## β-Ga2O3 [C2/m], F on O's site next to Li on Ga's site, charge -1, on the O site with 3 Ga at 1.84 to 1.94 Å and the Ga site with 4 O at 1.84 to 1.87 Å, atom: Li with 3 O at 1.84 to 1.90 Å and 1 F at 1.98 Å, part of the defect
HSE06 ΔSCF on r²SCAN geometries results
remark: such values missed their lab check, which had only other elements
Li 1s core-level binding energy shift relative to substitutional Li on the Ga site in charge state -2: 0.07 eV